hybrid DFT (HSE06) predicts that Zn substituting for Cu in Cu2GeS3 (space group Imm2) (1 in 10) has a substitution energy of -0.22 eV.

DFT (r2SCAN) gives Te_S in RuPS (space group P21/c) (1 in 12) a substitution energy of 1.80 eV.

DFT-PBEsol gives W_V in VLaO4 (space group P21/c) (1 in 4) a substitution energy of 2.55 eV.

DFT (LDA) predicts that Sb substituting for Sn in SnGe9Si2 (space group P-4m2) (1 in 4) (remark: doubtful: it includes the strain energy of another functional's geometry) has a substitution energy of 0.48 eV.